First-principles data

Calculations on a Ga atom (bonded to 4 O; 2.62 Å from the defect) at interstitial H (charge +1; as a hydroxyl; nearest metals Ga at 2.4 Å, Zn at 2.4 Å, Zn at 2.5 Å, Ga at 2.6 Å and Zn at 2.7 Å) in non-crystalline Ga-Zn oxide of metal composition Ga:Zn = 1:5 with r2SCAN meta-GGA (remark: such values missed their lab check; a learned potential made the glass) yield a ⁷¹Ga QCC (C_Q) of 9.8 MHz and an electric field gradient asymmetry parameter of 0.67.

With LAK on r2SCAN geometries, we obtain for a Ga atom (bonded to 4 O at 1.82 to 1.87 Å) (the higher in coupling of 2 such) in amorphous In-Ga-Zn oxide (In:Ga:Zn = 3:2:1) (defect-free, quenched sample 4) (remark: such values missed their lab check; a learned potential made the glass) a ⁷¹Ga QCC (C_Q) of 16.9 MHz.

Calculations on a Ga atom (bonded to 4 O; 3.46 Å from the defect) at an O vacancy with one H 3.9 Å away (charge -1; as H on metal; the missing O was bonded to 2 In and 1 Ga; the metals nearest to the vacant site are In at 1.6 Å, In at 2.0 Å, In at 2.9 Å, In at 3.5 Å and Ga at 3.5 Å) in low-density non-crystalline InGaZnO$_{4}$ (mass density 5.24 g/cm³) with HSE06 on r2SCAN geometries (remark: such values missed their lab check; a learned potential made the glass; metals trap two of the electrons, and in HSE06 such forms are almost never as stable as charge +1) yield a ⁷¹Ga QCC (C_Q) of 16.7 MHz.

With r2SCAN meta-GGA, we obtain for a Ga atom (bonded to 5 O; 2.62 Å from the defect) at interstitial H (charge +1; as a hydroxyl; nearest metals Zn at 2.3 Å, Ga at 2.3 Å, Zn at 2.4 Å, Ga at 2.6 Å and Ga at 2.6 Å) in non-crystalline Ga-Zn oxide of metal composition Ga:Zn = 1:1 (remark: such values missed their lab check; a learned potential made the glass) a ⁷¹Ga QCC (C_Q) of 20.6 MHz and an electric field gradient asymmetry parameter of 0.48.

With r2SCAN meta-GGA, we obtain for a Ga atom (with a share of the trapped electrons; neighbours O at 1.88, 1.90, 2.06 and 2.08 Å; nearest metal Ga at 2.41 Å; 3.46 Å from the defect) at interstitial H (charge -1; as a hydroxyl; nearest metals Ga at 2.4 Å, Ga at 2.6 Å, Ga at 2.6 Å, Ga at 2.7 Å and Ga at 2.8 Å) in Ga$_{2}$O$_{3}$ in the amorphous state (remark: such values missed their lab check; a learned potential made the glass; metals trap two of the electrons; includes a lasting rearrangement of the glass) a ⁷¹Ga QCC (C_Q) of -24.9 MHz and an electric field gradient asymmetry parameter of 0.60.

With r2SCAN meta-GGA, we obtain for a Ga atom (bonded to 4 O; 3.80 Å from the defect) at interstitial H (charge -1; as H on metal; nearest metals Ga at 1.7 Å, In at 1.9 Å, In at 2.4 Å, Ga at 2.9 Å and Ga at 3.4 Å) in amorphous In-Ga oxide (In:Ga = 1:2) (remark: such values missed their lab check; a learned potential made the glass; usually not the lowest form at this charge) a ⁷¹Ga QCC (C_Q) of -16.2 MHz and an electric field gradient asymmetry parameter of 0.81.

With r2SCAN meta-GGA, we obtain for a Ga atom (with a share of the trapped electrons; neighbours O at 1.91, 1.91 and 1.93 Å; nearest metal Zn at 2.56 Å; 1.54 Å from the defect) at an O vacancy (charge 0; the missing O was bonded to 1 Ga and 2 Zn; nearest metals Ga at 1.5 Å, Zn at 1.7 Å, Zn at 2.2 Å, Zn at 3.1 Å and Zn at 3.2 Å) in amorphous In-Ga-Zn-O (In:Ga:Zn = 1:1:4) (remark: such values missed their lab check; a learned potential made the glass) a ⁷¹Ga QCC (C_Q) of -17.7 MHz and an electric field gradient asymmetry parameter of 0.47.

Calculations on a Ga atom (bonded to 4 O; 2.85 Å from the defect) at interstitial H (charge -1; as H on metal; nearest metals In at 1.9 Å, Ga at 1.9 Å, Zn at 2.6 Å, Ga at 2.8 Å and Zn at 3.1 Å) in amorphous In-Ga-Zn-O (In:Ga:Zn = 1:4:1) with r2SCAN meta-GGA (remark: such values missed their lab check; a learned potential made the glass; usually not the lowest form at this charge; includes a lasting rearrangement of the glass) yield a ⁷¹Ga QCC (C_Q) of -19.7 MHz and an electric field gradient asymmetry parameter of 0.82.

Calculations on a Ga atom (bonded to 4 O at 1.82 to 1.92 Å) in non-crystalline In-Ga oxide of metal composition In:Ga = 1:5 (pristine structure from quench run 4) with r2SCAN with semicore states (remark: such values missed their lab check; a learned potential made the glass) yield a ⁷¹Ga QCC (C_Q) of 27.1 MHz.

Calculations on a Ga atom (bonded to 4 O; 2.71 Å from the defect) at interstitial H (charge -1; as H on metal; nearest metals In at 1.9 Å, In at 2.5 Å, In at 2.5 Å, Zn at 2.5 Å and Ga at 2.7 Å) in amorphous In-Ga-Zn oxide (In:Ga:Zn = 2:1:3) with HSE06 on r2SCAN geometries (remark: such values missed their lab check; a learned potential made the glass; usually not the lowest form at this charge) yield a ⁷¹Ga QCC (C_Q) of 17.6 MHz.

With r2SCAN meta-GGA, we obtain for a Ga atom (bonded to 4 O; to 5 O without the defect; 3.24 Å from the defect) at an O vacancy (charge +2; the missing O was bonded to 3 Ga and 1 Zn; nearest metals Zn at 2.3 Å, Ga at 2.4 Å, Ga at 2.5 Å, Ga at 2.6 Å and Ga at 3.2 Å) in amorphous Ga-Zn oxide (Ga:Zn = 5:1) (remark: such values missed their lab check; a learned potential made the glass; includes a lasting rearrangement of the glass; the sign means little, as η is near 1) a ⁷¹Ga QCC (C_Q) of 19.6 MHz and an electric field gradient asymmetry parameter of 0.92.

With r2SCAN with semicore states, we obtain for a Ga atom (bonded to 4 O at 1.84 to 1.88 Å) in amorphous In-Ga-Zn-O (In:Ga:Zn = 5:1:3) (pristine structure from quench run 5) (remark: such values missed their lab check; a learned potential made the glass) a ⁷¹Ga QCC (C_Q) of 9.7 MHz.

With HSE06 on r2SCAN geometries, we obtain for a Ga atom (bonded to 4 O; 3.84 Å from the defect) at an O vacancy (charge +2; the missing O was bonded to 1 Ga and 3 Zn; nearest metals Zn at 2.3 Å, Zn at 2.8 Å, Zn at 3.3 Å, Zn at 3.3 Å and Zn at 3.6 Å) in non-crystalline Ga-Zn oxide of metal composition Ga:Zn = 1:2 (remark: such values missed their lab check; a learned potential made the glass; includes a lasting rearrangement of the glass) a ⁷¹Ga QCC (C_Q) of 12.9 MHz.

With r2SCAN with semicore states, we obtain for a Ga atom (bonded to 4 O at 1.84 to 1.91 Å) in amorphous In-Ga-Zn-O (In:Ga:Zn = 2:3:1) (pristine structure from quench run 7) (remark: such values missed their lab check; a learned potential made the glass; the sign means little, as η is near 1) a ⁷¹Ga QCC (C_Q) of -20.1 MHz.

Calculations on a Ga atom (with a share of the trapped electrons; neighbours O at 1.86, 1.90, 2.04 and 2.17 Å; nearest metal In at 2.71 Å; 1.86 Å from the defect) at an O vacancy with one H 2.8 Å away (charge -1; as H on metal; the missing O was bonded to 2 In and 2 Ga; the metals nearest to the vacant site are In at 1.8 Å, Ga at 1.9 Å, In at 2.2 Å, Ga at 2.5 Å and Ga at 3.6 Å) in non-crystalline In-Ga oxide of metal composition In:Ga = 2:1 with r2SCAN meta-GGA (remark: such values missed their lab check; a learned potential made the glass; metals trap two of the electrons, and in HSE06 such forms are almost never as stable as charge +1; includes a lasting rearrangement of the glass) yield a ⁷¹Ga QCC (C_Q) of -18.1 MHz and an electric field gradient asymmetry parameter of 0.80.

With HSE06 on r2SCAN geometries, we obtain for a Ga atom (bonded to 4 O; 3.80 Å from the defect) at interstitial H (charge -1; as H on metal; nearest metals Zn at 1.6 Å, Zn at 1.8 Å, Zn at 2.6 Å, Ga at 2.9 Å and Ga at 3.4 Å) in amorphous In-Ga-Zn oxide (In:Ga:Zn = 1:3:6) (remark: such values missed their lab check; a learned potential made the glass; usually not the lowest form at this charge; includes a lasting rearrangement of the glass) a ⁷¹Ga QCC (C_Q) of 14.4 MHz.

Calculations on a Ga atom (bonded to 4 O; 3.00 Å from the defect) at interstitial H (charge +1; as a hydroxyl; nearest metals Ga at 2.5 Å, Zn at 2.5 Å, Zn at 2.6 Å, In at 2.8 Å and Ga at 3.0 Å) in amorphous In-Ga-Zn oxide (In:Ga:Zn = 1:2:1) with HSE06 on r2SCAN geometries (remark: such values missed their lab check; a learned potential made the glass) yield a ⁷¹Ga QCC (C_Q) of 13.8 MHz.

Calculations on a Ga atom (neighbours O at 1.83, 1.83, 1.83 and 1.89 Å; nearest metal Zn at 2.73 Å; 3.57 Å from the defect) at interstitial H (charge +1; as a hydroxyl; nearest metals Ga at 2.2 Å, Ga at 2.4 Å, Ga at 2.6 Å, Ga at 3.1 Å and Zn at 3.3 Å) in non-crystalline Ga-Zn oxide of metal composition Ga:Zn = 2:1 with HSE06 on r2SCAN geometries (remark: such values missed their lab check; a learned potential made the glass) yield a ⁷¹Ga QCC (C_Q) of 22.1 MHz and an electric field gradient asymmetry parameter of 0.58.

Calculations on a Ga atom (bonded to 4 O; 3.24 Å from the defect) at interstitial H (charge -1; as a hydroxyl; nearest metals Ga at 2.5 Å, In at 2.6 Å, In at 2.7 Å, Zn at 2.8 Å and In at 2.8 Å) in amorphous In-Ga-Zn-O (In:Ga:Zn = 3:1:1) with HSE06 on r2SCAN geometries (remark: such values missed their lab check; a learned potential made the glass; it may ionize in a larger cell; metals trap two of the electrons, and in HSE06 such forms are almost never as stable as charge +1) yield a ⁷¹Ga QCC (C_Q) of -17.8 MHz.

With HSE06 on r2SCAN geometries, we obtain for a Ga atom (bonded to 4 O; 2.82 Å from the defect) at interstitial H (charge +1; as a hydroxyl; nearest metals Zn at 2.4 Å, In at 2.5 Å, Zn at 2.6 Å, Ga at 2.8 Å and Zn at 3.5 Å) in amorphous In-Ga-Zn oxide (In:Ga:Zn = 1:3:2) (remark: such values missed their lab check; a learned potential made the glass) a ⁷¹Ga QCC (C_Q) of 15.1 MHz.

Calculations on a Ga atom (bonded to 4 O; 3.96 Å from the defect) at an O vacancy (charge +2; the missing O was bonded to 1 In and 2 Ga; nearest metals Ga at 2.1 Å, In at 2.3 Å, Ga at 2.4 Å, Ga at 3.0 Å and In at 3.5 Å) in non-crystalline In-Ga oxide of metal composition In:Ga = 1:1 with HSE06 on r2SCAN geometries (remark: such values missed their lab check; a learned potential made the glass) yield a ⁷¹Ga QCC (C_Q) of -17.7 MHz.

With r2SCAN meta-GGA, we obtain for a Ga atom (neighbours O at 1.83, 1.94 and 1.95 Å; H at 1.55 Å; nearest metal Ga at 3.09 Å; 1.55 Å from the defect) at interstitial H (charge -1; as H on metal; nearest metals Ga at 1.6 Å, Ga at 1.9 Å, Zn at 3.1 Å, In at 3.1 Å and Ga at 3.4 Å) in amorphous In-Ga-Zn-O (In:Ga:Zn = 2:1:2) (remark: such values missed their lab check; a learned potential made the glass; usually not the lowest form at this charge; includes a lasting rearrangement of the glass) a ⁷¹Ga QCC (C_Q) of 22.7 MHz and an electric field gradient asymmetry parameter of 0.89.